{"formula": "Ca-Au-Mg compound Ca2AuMg", "sg": "P4/mmm, tetragonal", "xc": "optPBE-vdW", "density of states within about 0.2 eV of the Fermi level [states/eV per atom]": 0.833, "mean Fermi velocity [10⁵ m/s]": 4.696}
{"formula": "anti-ThCr2Si2-type La2BiO2", "case": "(001)-plane biaxial strain: +1.6%", "xc": "r²SCAN", "density of states within about 0.2 eV of the Fermi level [states/eV per atom]": 0.161, "energy relative to the unstrained cell [meV/atom]": 5.189, "mean in-plane stress, positive in tension [GPa]": 2.123}